Task: estimate the DFT (LDA) result for intermetallic W3Mo (P4/mmm, #123).
Answer: density of electronic states g(E) within roughly 0.2 eV on either side of the Fermi level 0.529 states/eV per atom and average Fermi velocity 6.316 10⁵ m/s

Q: What does DFT-r2SCAN give for BaAl4GeSi2 (P4/mmm)?
A: The density of electronic states g(E) within roughly 0.2 eV on either side of the Fermi level is 0.409 states/eV per atom.

Q: What does DFT-HSE06 give for the nickel silver silicide NiAg2Si (I4/mmm, #139)?
A: The density of electronic states g(E) within roughly 0.2 eV on either side of the Fermi level is 0.311 states/eV per atom, the average Fermi velocity is 9.342 10⁵ m/s, the C11 is 145.5 GPa, the C12 is 164.9 GPa, the C13 is 95.27 GPa and the C33 is 149.6 GPa.

Task: estimate the SCAN result for intermetallic CoAl7 (P2/m, #10) (fixed AgAl7 cell).
Answer: density of electronic states g(E) within roughly 0.2 eV on either side of the Fermi level 0.484 states/eV per atom

Q: What does vdW-DF give for intermetallic HfNb2Pt (P42/mmc, #131)?
A: The density of electronic states g(E) within roughly 0.2 eV on either side of the Fermi level is 0.746 states/eV per atom.

Q: What does r2SCAN+D3(BJ) give for Sn3Se4Te2 (P3m1, #156)?
A: The density of electronic states g(E) within roughly 0.2 eV on either side of the Fermi level is 0.159 states/eV per atom.

Task: estimate the r2SCAN+D3(BJ)-ATM result for the aluminum vanadium germanide AlVGe (P4/nmm, #129).
Answer: density of electronic states g(E) within roughly 0.2 eV on either side of the Fermi level 0.563 states/eV per atom

Task: estimate the DFT-PBEsol result for CaPdRhP2 (I-4m2).
Answer: density of electronic states g(E) within roughly 0.2 eV on either side of the Fermi level 0.507 states/eV per atom, G_Hill 48.79 GPa, Young's modulus E in the Hill approximation 131.2 GPa, C11 207.7 GPa, C12 74.88 GPa and C13 118.8 GPa